DFT (r2SCAN) run on tetragonal FeCo14Ge in P4/mmm, neutral vacancy on the cobalt sublattice (site 2 of 5), pure-element reservoirs, 32-atom supercell (remark: doubtful: it includes the strain energy of another functional's geometry) finished: formation energy = 1.6 eV
r²SCAN+D4 run on In3GaS3Se3 in R3, neutral S vacancy, 40-atom cell, from the pure elements finished: formation energy = 2.3 eV
DFT (PBEsol) run on tetragonal ZrCuAl2 in P4/mmm, neutral zirconium-on-copper antisite, pure-element reservoirs, 32-atom supercell finished: formation energy = 0.8 eV
hybrid DFT (HSE06) run on Cu2In2SiS6 in Cc, neutral In-on-Si antisite, 44-atom cell, from the pure elements (remark: doubtful: it includes the strain energy of another functional's geometry) finished: formation energy = 2.9 eV